DFT results

rhombohedral CaSnC2O6 (R-3), +1.5% biaxial strain in the (0001) plane / HSE06 hybrid DFT (remark: doubtful) / reciprocal of the direction-averaged inverse hole effective mass 2.703 mₑ
orthorhombic ordered Cd0.2Zn0.8S0.4Se0.6 (Imm2), -2% biaxial strain in the (100) plane / HSE06 hybrid DFT / lattice parameter a 4.065 angstrom / unit-cell edge length b 3.935 angstrom / length of lattice vector c 27.95 angstrom / crystallographic density Dx 5.013 g/cm^3 / mean nearest-neighbour (NN) spacing 2.408 angstrom / minimum first-shell distance around Se 2.433 angstrom
monoclinic ordered Ba0.5Ca0.5Al2O4 (Pm), -2.25% biaxial strain in the (100) plane / r2SCAN meta-GGA / calculated Eg 4.94 eV
rhombohedral Pb4GeS2Se3 (R-3m), -0.5% biaxial strain in the (11-20) plane / HSE06 hybrid DFT / calculated Eg 0.61 eV
rhombohedral HfInTe2 (R-3m) / r2SCAN meta-GGA / atomic volume 33.7 A^3/atom
tetragonal SiO2 (I4_1/amd) / HSE06 hybrid DFT / formation energy -2.70 eV atom⁻¹; vs experiment: SiO2 (alpha, P3121): formation enthalpy -910.94 kJ/mol, or -3.1471 eV/atom (298 K)
Sb2S2Se (R-3m) / PET-OMat-S+D3(BJ) (machine-learned potential) / Voigt–Reuss–Hill shear modulus 18.55 GPa / Young's modulus E in the Hill approximation 48.26 GPa / elastic stiffness coefficient c11 83.08 GPa / elastic stiffness coefficient c12 33.96 GPa / elastic stiffness coefficient c13 26.39 GPa / elastic stiffness coefficient c33 44.99 GPa
rhombohedral ordered PbS0.2Te0.8 (R-3m), +2.25% biaxial strain in the (11-20) plane / r2SCAN meta-GGA / length of lattice vector c 56.80 angstrom / crystallographic density Dx 7.703 g/cm^3 / mean nearest-neighbour (NN) spacing 3.190 angstrom / minimum first-shell distance around S 3.028 angstrom / longest S bond length in the first coordination shell 3.194 angstrom / out-of-plane strain normal to (11-20) -1.610 %
tetragonal NaAlSiS4 (I-4) / DFT (PBEsol) (remark: doubtful) / reciprocal of the direction-averaged inverse hole effective mass 1.658 mₑ
monoclinic Ti3V2N4 (C2/m), at 4 GPa / TM / atomic volume 9.8 A^3/atom
tetragonal RuSe2 (P4_2/mnm) / r2SCAN meta-GGA (remark: doubtful: the average over energy may be far from the value at the Fermi level itself, and can even change the other way) / density of electronic states g(E) within roughly 0.2 eV on either side of the Fermi level 0.478 states/eV per atom
monoclinic C26H8F4N4S2 (P2_1/c), at 1 GPa / rVV10 (remark: doubtful: the cell isn't fully relaxed) / CBM effective mass 1.59 mₑ
rhombohedral ordered HfSi1.5Ge1.5C (R3m) / r2SCAN meta-GGA / density of electronic states g(E) within roughly 0.2 eV on either side of the Fermi level 0.445 states/eV per atom
tetragonal LaSc2ZnN (P4/mmm) / DFT (PBEsol) (remark: without LO-TO splitting) / ω_max(Γ) 419 cm^-1
orthorhombic Nb4CN3 (Cmmm) / PET-MAD-S 1.6 (machine-learned potential) / softest optical mode frequency at q = 0 (negative if unstable) 79.71 cm^-1
orthorhombic TiMoNiCo5 (Pmm2) / DFT (PBEsol) / magnetic moment 0.45 Bohr magnetons per atom
orthorhombic MnPb4 (Fmmm), +1% biaxial strain in the (001) plane / r2SCAN meta-GGA (remark: not the ground state) / atomic volume 30.2 A^3/atom
monoclinic Ag6Si2O7 (P2/c) / r2SCAN meta-GGA (remark: doubtful: the cell may not be fully relaxed) / strong-absorption onset (α = 10 μm⁻¹) 2.178 eV / 589 nm reflectivity 19.05 % / imaginary refractive index (589 nm) 0.431
orthorhombic Co2Pt2Cu (Imm2) / PET-OMat-S (machine-learned potential) / atomic volume 13.2 A^3/atom
Sn2H2Cl4 (P21/c), at 1 GPa / TM (remark: doubtful) / CBM effective mass 1.35 mₑ
triclinic Sc2HfZr2Co2 (P1), +2% uniaxial strain along [100] / r2SCAN meta-GGA (remark: doubtful: the average over energy may be far from the value at the Fermi level itself, and can even change the other way) / density of electronic states g(E) within roughly 0.4 eV on either side of the Fermi level 1.073 states/eV per atom
tetragonal Ca2Ni4AgBi3 (P-4m2) / DFT (PBEsol) / atomic volume 20.1 A^3/atom
monoclinic HfVW2O10 (Cm) / TM / magnetic moment 0.05 Bohr magnetons per atom
orthorhombic LuVPO (Pmma), +1% biaxial strain in the (100) plane / PBEsol+DMFT / maximum dynamically screened moment of a d shell in the paramagnetic state 2.823 μ_B / maximum equal-time d-shell moment 3.000 μ_B
orthorhombic Ba2SrTi3O9 (Amm2), -4.5% biaxial strain in the (010) plane, other dimensions held / DFT (PBEsol) / mean nearest-neighbour (NN) spacing 2.062 angstrom / minimum first-shell distance around Ba 2.686 angstrom / longest Ba bond length in the first coordination shell 2.856 angstrom
In5As4Sb (R-3m) / HSE06 hybrid DFT / density of electronic states g(E) within roughly 0.2 eV on either side of the Fermi level 0.356 states/eV per atom
tetragonal KLaSn2O6 (P4/mmm) / DFT (PBEsol) / CBM effective mass 0.21 mₑ
tetragonal Mg2LaInSi (I4mm) / HSE06 hybrid DFT / calculated Eg 0.00 eV
tetragonal La4CuIn3 (P4/mmm) / PET-OMat-S (machine-learned potential) / atomic volume 29.3 A^3/atom
tetragonal WCu3 (P4/mmm) / MACE-MPA-0 (machine-learned potential) / atomic volume 12.9 A^3/atom
UFeS3 (Cmcm) / r2SCAN meta-GGA / magnetic moment 0.79 Bohr magnetons per atom
SnSSe (Pm) / rev-vdW-DF2 / relative energy E_rel (reference: Pmn21 ordering) 4.985 meV per atom